* YCo3Ga2 (P6/mmm): r²SCAN elastic constant (C11) 211 GPa, elastic constant (C12) 103 GPa, elastic constant (C13) 83.1 GPa, elastic constant (C33) 222 GPa, elastic constant (C44) 57.7 GPa
* BaIn2(P2O7)2 (C2/c): r²SCAN mean electron mass 0.52 electron masses
* SrCo(AsO4)(OH) (P212121): r2SCAN+U gap slope with pressure -1.8 meV/GPa, calculated gap slope with log volume 0.16 eV, calculated least direct gap slope with log volume 0.14 eV, log moment slope with log volume 0.04, hydrostatic bulk modulus 87.7 GPa
* C9H6N2OS2 (P-1): r2SCAN+rVV10 energy of formation -0.1 eV per atom
* V2MoAl (P4/mmm): r²SCAN volume 14 Å³ per atom
* ScInS2 (P63/mmc): r2SCAN shifted to the HSE06 gap refractive index at long wavelengths 2.96, electronic permittivity 8.78, refractive index at 589 nm 3.38, birefringence at long wavelengths 0.094, birefringence at 589 nm 0.076, onset of direct absorption at 1 per μm 2.52 eV
* Sc3Zr2TiN6 (C2/m): r²SCAN reflectance (450 nm) 15 %, reflectance (550 nm) 21 %, reflectance (633 nm) 68 %, reflectance (650 nm) 71 %
* HfMo2O8 (hafnium molybdate) (P-31c): r2SCAN+rVV10 electron density of states mass 2.2 m_e, effective density of conduction states at 300 K 8.4e+19 per cm³, distance to the next conduction band 0.00 eV, hole mass 7.0 m_e, hole density of states mass 13 m_e, effective density of valence states at 300 K 1.1e+21 per cm³